DFT results

formula, symmetry, case, theory, remark, result
wolframite nickel tungstate, -, "tungsten-site antimony (SbW), on 1 of 4 sublattice sites", r2SCAN, not the ground state; doubtful, substitution energy 4.55 eV
GaIn3As4, Pm, "arsenic-site sulfur (SAs) (site 4 of 4), on 1 of 16 sublattice sites", LDA, -, theoretical energy gap between occupied and unoccupied states 0.000 eV